Simulation summary

Task: estimate the DFT (PBEsol) result for a (010) slab of AlInGa4As6 (space group #8) (thickness t = 18.2 Å).
Answer: ionization potential (IP) 5.00 eV

Q: What does DFT (PBE) give for a (11-20) slab of CdInAlO4 (space group #160) (thickness t = 6.7 Å)?
A: The ionization potential (IP) is 6.05 eV.

Task: estimate the DFT (PBEsol) result for a (100)-oriented slab of zirconium dioxide (thickness ≈ 10 Å, S substituted for the outermost O).
Answer: ionization potential (IP) 6.58 eV

Task: estimate the PBE+D3(BJ) result for a sheet of In2SeS (space group Cm) (3 layers).
Answer: ionization potential (IP) 5.58 eV

Q: What does DFT (PBE) give for a (001)-oriented slab of hafnia (thickness ≈ 8 Å, Ta substituted for the outermost Hf)?
A: The ionization potential (IP) is 3.32 eV.

Task: estimate the r2SCAN+D3(BJ)-ATM result for a (110) slab of ordered Sc0.75In0.25N (space group #123) (thickness t = 4.6 Å).
Answer: ionization potential (IP) 3.91 eV

Task: estimate the DFT (PBEsol) result for a (010) slab of ordered CaGeSe1.5Te1.5 (space group #8) (thickness t = 4.8 Å).
Answer: ionization potential (IP) 4.98 eV

Q: What does r2SCAN meta-GGA give for As substituting for Te in a sheet of MoTe2 (12.5% As) (remark: doubtful)?
A: The ionization potential (IP) is 5.26 eV.

Q: What does SCAN give for the (110) surface of LaOF (space group F-43m) (10.2 Å film)?
A: The ionization potential (IP) is 4.92 eV.

Q: What does DFT (PBE) give for an ultrathin sheet of ordered W0.5Mo0.5Se0.5STe0.5 (remark: doubtful)?
A: The ionization potential (IP) is 5.89 eV.

Q: What does DFT (PBE) give for a (110) slab of zinc-blende Si0.5Ge0.5 (H-terminated 4.0 Å slab)?
A: The ionization potential (IP) is 5.04 eV.

Task: estimate the PBE+D4 result for the (010) surface of BiSb3SeTe5 (space group Cm) (4.3 Å film).
Answer: ionization potential (IP) 4.78 eV

Task: estimate the DFT (PBEsol) result for a (0001) slab of α-gallium(III) oxide (space group #167) (thickness t = 11.2 Å).
Answer: ionization potential (IP) 6.92 eV

Task: estimate the r2SCAN meta-GGA result for a (111)-oriented slab of calcium fluoride (around 9 Å in thickness).
Answer: ionization potential (IP) 8.56 eV

Q: What does DFT-LDA give for a (10-10) slab of Zn3Si2GeN6 (space group #157) (thickness t = 4.7 Å)?
A: The ionization potential (IP) is 6.04 eV.

Task: estimate the RPBE+D3 result for a sheet of Bi2Sb2S3Te2Se (space group Cm) (2 layers) (remark: doubtful).
Answer: ionization potential (IP) 4.46 eV

Q: What does MS2 give for a (100) slab of ordered Ga0.2Al0.8P (space group #82) (thickness t = 8.6 Å)?
A: The ionization potential (IP) is 5.74 eV.

Q: What does HSE06@PBE give for a (11-20) slab of Al3P2As (space group #156) (thickness t = 7.8 Å)?
A: The ionization potential (IP) is 6.05 eV.

Q: What does HSE06 hybrid DFT give for a (001) slab of ordered Hf0.5Ti0.5O2 (space group #13) (thickness t = 7.7 Å)?
A: The ionization potential (IP) is 7.09 eV.

Task: estimate the PBEsol+D3(BJ) result for a (11-20) slab of ordered Hg0.5Zn0.5Se0.5Te0.5 (space group #156) (thickness t = 10.8 Å).
Answer: ionization potential (IP) 5.35 eV

Q: What does DFT (PBE) give for a (110)-oriented slab of disilicon dinitride oxide (around 9 Å in thickness)?
A: The ionization potential (IP) is 6.69 eV.

As measured, the (110) surface of GaSb (F-43m) has an ionisation energy of 4.76 eV (single crystal, (110) face, photoelectric threshold).
Q: What does PBEsol+D3 give for a (110) slab of gallium antimonide-I (thickness t = 17.3 Å)?
A: The ionization potential (IP) is 4.50 eV.

Task: estimate the DFT (PBEsol) result for a (11-20) slab of alpha-lithium aluminum oxide (thickness t = 8.5 Å).
Answer: ionization potential (IP) 5.93 eV

Q: What does revPBE give for a (100) slab of SnSi2 (space group #12) (H-terminated 18.5 Å slab)?
A: The ionization potential (IP) is 4.34 eV.

Q: What does DFT (PBE) give for the (001) surface of ZnP2O6 (space group C2/c) (9.5 Å film)?
A: The ionization potential (IP) is 7.25 eV.

Task: estimate the DFT (PBEsol) result for an ultrathin sheet of PdPtTe2S2.
Answer: ionization potential (IP) 5.00 eV

Experiment gives CuInS2 (I-42d) an ionisation energy of 5.05 eV.
Q: What does DFT (PBE) give for a (110) slab of chalcopyrite copper indium sulfide (thickness t = 7.9 Å)?
A: The ionization potential (IP) is 5.10 eV.

Q: What does RPBE give for a (110) slab of beta-silicon carbide (H-terminated 4.7 Å slab)?
A: The ionization potential (IP) is 5.10 eV.

Task: estimate the PBE+D3(BJ) result for an ultrathin sheet of BiInSb2Te6 (space group #8) (2 layers thick) (remark: doubtful).
Answer: ionization potential (IP) 4.74 eV

Task: estimate the LAK result for a (010) slab of GeSi2N4 (space group #11) (thickness t = 7.5 Å).
Answer: ionization potential (IP) 6.07 eV

Q: What does HSE06@PBE give for an ultrathin sheet of InSb3Se2STe3 (remark: doubtful)?
A: The ionization potential (IP) is 5.56 eV.

Task: estimate the DFT (PBEsol) result for a (100) slab of PbSbS2Br (space group #12) (thickness t = 6.8 Å).
Answer: ionization potential (IP) 5.08 eV